Calculated properties

In₄Bi (C2/m), (001)-oriented surface, 11.0 Å thin film by DFT-LDA → density of states within about 0.2 eV of the Fermi level 0.548 states/eV per atom